LDA run on NaLi2Sb (Fm-3m, No. 225) finished: calculated smallest valence-to-conduction band gap at the same k-point = 1.959 eV
SevenNet-l3i5 (machine-learned potential) run on AgAuCdGeTe4 (I-4, No. 82) finished: formation energy = -0.18 eV atom⁻¹
HSE12 run on PdNi2Sn4 (R-3m, No. 166), external pressure of 4 GPa finished: average DOS within approximately ±0.2 eV of the Fermi level = 0.241 states/eV per atom
PBEsol run on MgLuYAl (F-43m, No. 216) finished: atomic volume = 23.3 Å^3/atom
PBEsol run on ZnRh2NiC (P4/mmm, No. 123) finished: bulk modulus = 240 GPa
r2SCAN run on smithsonite (zinc carbonate) (R-3c, No. 167), external pressure of 6 GPa finished: lattice parameter a = 4.610 Å, lattice parameter c = 14.60 Å, crystal density = 4.649 g/cc, mean nearest-neighbour distance = 1.439 Å, smallest first-neighbour distance of carbon = 1.281 Å, distance from C to its farthest first-shell neighbor = 1.281 Å [experiment: ZnCO3 (calcite type, R-3c) at ambient pressure: a = 4.652, c = 15.025 Å; ZnCO3 (smithsonite, R-3c) at ambient pressure: density 4.4 g/cm³]
r2SCAN run on Rb4Au2HCl (P2/m) (remark: doubtful) finished: hole effective mass (harmonic mean over directions) = 1.299 m_e
PBEsol+DMFT run on TiIr2Ga (P4/mmm, No. 123) finished: max. long-lived d moment (PM state) = 0.121 Bohr magnetons, largest instantaneous d-shell moment m_inst = 1.530 Bohr magnetons, m*/m_band = 1.083
MEAM (force field) run on L12 TiCo3 (Pm-3m), -3.6% biaxial strain in the (111) plane finished: E_strain = 39.80 meV per atom, direction-averaged in-plane stress σip (positive for tension) = -16.27 GPa
PBEsol run on In4GaP5 (R3m, No. 160) finished: polycrystalline shear wave velocity = 2.721 km s⁻¹, elastic Debye temperature θD = 311.7 K
HSE06 run on SrSe2 (C2/c, No. 15), cell parameters taken from SrS2 finished: calculated E_gap = 1.24 eV
BEEF-vdW run on BaCaOTe (P6_3mc, No. 186) finished: bulk modulus = 34 GPa
PBEsol run on CuO (copper(II) oxide) (P4_2/mmc, No. 131), +2.4% [001] uniaxial strain finished: average DOS within approximately ±0.2 eV of the Fermi level = 0.561 states/eV per atom, average Fermi velocity = 2.990 10⁵ m/s, direction-averaged Drude plasma frequency = 3.672 eV, intraband plasma frequency ωp (E ∥ ab) = 3.043 eV, bare c-axis plasma frequency ωp,c = 4.684 eV, direction-averaged resistivity scaling figure of merit (ρ0λ) = 11.83 10⁻¹⁶ Ω m²
AM05 run on Y2Cu3Zn (Cm) finished: average DOS within approximately ±0.2 eV of the Fermi level = 0.677 states/eV per atom
HSE06+D3(BJ) run on CdSbSe3 (R-3) (remark: without LO-TO splitting) finished: ω_max(Γ) = 271 cm-1
HSE06+D3 run on PdSe2Br6 (P-1, No. 2), external pressure of 4 GPa (remark: without LO-TO splitting) finished: ω_max(Γ) = 305 cm-1
r2SCAN run on ScAl2N3 (P-6m2, No. 187), -1.5% [1-100] uniaxial strain (remark: without LO-TO splitting) finished: ω_max(Γ) = 796 cm-1
PET-OMat-S (machine-learned potential) run on Mn8SeTe7 (P3m1, No. 156) (remark: not the ground state) finished: formation energy = -0.11 eV atom⁻¹
PBEsol run on Pb3SnSe3Te (R3m, No. 160) (remark: doubtful: the gap is so narrow that the bands may be crossed or inverted) finished: calculated E_gap = 0.08 eV
LDA run on Cu2ZnSnSe2Te2 (Fmm2, No. 42) finished: average DOS within approximately ±0.2 eV of the Fermi level = 0.119 states/eV per atom
HSE06 run on Li2Zn3 (P-3m1) finished: average DOS within approximately ±0.2 eV of the Fermi level = 0.364 states/eV per atom
r2SCAN run on Cr2S3 (chromium sesquisulfide) (R-3c, No. 167) finished: maximum atom-resolved spin moment = 2.924 Bohr magnetons [experiment: Cr2S3 (hexagonal): ordered moment 2.1 μB (for Cr, neutron diffraction)]
LDA run on BaNiF6 (R-3m) finished: formation energy = -2.69 eV atom⁻¹
PBEsol run on LuCoH6 (R-3m, No. 166), (0001) biaxial strain, ε = +0.75% finished: E_strain = 0.520 meV per atom, direction-averaged in-plane stress σip (positive for tension) = 1.636 GPa